When Sn₃OsFe₂Nb₃Li₃ (Imm2, no. 44) is calculated with N12-SX (remark: doubtful: it includes the strain energy of another functional's geometry), the energy of mixing from LiNbFeSn and LiNbOsSn in the F-43m structure is 8.118 meV/atom.